Calculated properties

PBEsol gives Fe3PtZr8 [C222, orthorhombic] a near-Fermi-level density of states (DOS, window half-width ≈ 0.4 eV) of 1.141 states/eV per atom.

PBEsol gives Ba2InTe4 [P21/m] a near-Fermi-level density of states (DOS, window half-width ≈ 0.4 eV) of 0.083 states/eV per atom.

HSE06 predicts that ThBi [R-3m] has a near-Fermi-level density of states (DOS, window half-width ≈ 0.4 eV) of 0.873 states/eV per atom.

r2SCAN+rVV10 gives CoMnNi2 [Pmmm, orthorhombic] a near-Fermi-level density of states (DOS, window half-width ≈ 0.4 eV) of 0.876 states/eV per atom and a highest spin moment of any atom of 3.492 μB.

r2SCAN+rVV10 predicts that Cr2FePt9 [P4/mmm, tetragonal] has a near-Fermi-level density of states (DOS, window half-width ≈ 0.4 eV) of 0.907 states/eV per atom, a degree of spin polarisation around EF of 37.62 % and a highest spin moment of any atom of 3.615 μB.

mBEEF gives RhCo3Ni2Al6 [I4/mmm] a near-Fermi-level density of states (DOS, window half-width ≈ 0.4 eV) of 0.263 states/eV per atom, a degree of spin polarisation around EF of 20.47 % and a highest spin moment of any atom of 1.114 μB.

MGGAC gives GaSe2Y3 [C2/m, monoclinic] a near-Fermi-level density of states (DOS, window half-width ≈ 0.4 eV) of 0.336 states/eV per atom.

r2SCAN+rVV10 gives C20H20F6O4PS12 [P-1] (at 6 GPa) a near-Fermi-level density of states (DOS, window half-width ≈ 0.4 eV) of 0.053 states/eV per atom.

PBEsol predicts that Mo5Nb2W5 [P2/c, monoclinic] (+1% (001) biaxial strain) has a near-Fermi-level density of states (DOS, window half-width ≈ 0.4 eV) of 0.502 states/eV per atom, an E(ε) − E(0) of 5.132 meV per atom and a direction-averaged in-plane stress σip (positive for tension) of 5.209 GPa.

r2SCAN+D3(BJ) gives MgAs4Se8 [C2/m] (remark: doubtful: the cells may differ in a second way, such as a distortion that only some of them made, so their differences needn't come from the stated change) a near-Fermi-level density of states (DOS, window half-width ≈ 0.4 eV) of 0.277 states/eV per atom.

r2SCAN+D3(BJ) gives Mo3NbSe7Te [P3m1, trigonal] a near-Fermi-level density of states (DOS, window half-width ≈ 0.4 eV) of 0.248 states/eV per atom.

r2SCAN gives BaSrMg5Hg5 [Pmmm] a near-Fermi-level density of states (DOS, window half-width ≈ 0.4 eV) of 0.479 states/eV per atom.

PBEsol+SOC gives CrHf5N6 [C2/m, monoclinic] (remark: not the ground state) a near-Fermi-level density of states (DOS, window half-width ≈ 0.4 eV) of 0.514 states/eV per atom and a highest spin moment of any atom of 0.001 μB.

r2SCAN predicts that C16H4Cl4Bi4 [P-1, triclinic] has a near-Fermi-level density of states (DOS, window half-width ≈ 0.4 eV) of 0.066 states/eV per atom.

HISS predicts that GaPd6Zr [Amm2, orthorhombic] (+1.5% (001) biaxial strain, out-of-plane dimension fixed) has a near-Fermi-level density of states (DOS, window half-width ≈ 0.4 eV) of 0.186 states/eV per atom.

r2SCAN predicts that Ni5PdSe2Te6 [R3m, rhombohedral] (-1% (0001) biaxial strain) has a near-Fermi-level density of states (DOS, window half-width ≈ 0.4 eV) of 0.575 states/eV per atom, an E(ε) − E(0) of 1.725 meV per atom and a direction-averaged in-plane stress σip (positive for tension) of -1.177 GPa.